First-principles data

## Mo3Al2C [P4132], Co substituting for Mo, 1 in 12
DFT-LDA results
electronic DOS in a window of about ±0.4 eV centered on the Fermi energy: 0.645 states/eV per atom

## Nb8Rh [I4/mmm], neutral C_i center, 27-atom cell
r2SCAN meta-GGA results
electronic DOS in a window of about ±0.4 eV centered on the Fermi energy: 0.787 states/eV per atom

## Mn4FeNi15 [P4/mmm], Al_Ni center (site 1 of 6), 6.67% Al
DFT (PBEsol) results
electronic DOS in a window of about ±0.4 eV centered on the Fermi energy: 1.038 states/eV per atom
spin polarisation of the electronic states near the Fermi level: -2.68 %
net spin magnetic moment per cell: 22.32 μB
largest single-site spin moment (m_max): 3.195 μB

## Hf4PtSe6Te4 [P3m1], neutral Se vacancy (site 2 of 6), 45-atom cell
r²SCAN+D3(BJ) results
electronic DOS in a window of about ±0.4 eV centered on the Fermi energy: 0.271 states/eV per atom

## Sc2Ru12P7 [P-6], S substituting for P (7-fold site), 1 in 14
BLYP results
electronic DOS in a window of about ±0.4 eV centered on the Fermi energy: 0.484 states/eV per atom

## CaAuAl4Ge2 [R-3m]
MS0 results
electronic DOS in a window of about ±0.4 eV centered on the Fermi energy: 0.180 states/eV per atom

## La2RhAu3Zn4 [P-4m2], neutral v_Au center (5-fold site), 30-atom cell
HSE06 hybrid DFT results
electronic DOS in a window of about ±0.4 eV centered on the Fermi energy: 0.480 states/eV per atom

## Zr2MnCu [P4/mmm], Re_Mn center, 1 in 8
BEEF-vdW results
electronic DOS in a window of about ±0.4 eV centered on the Fermi energy: 0.883 states/eV per atom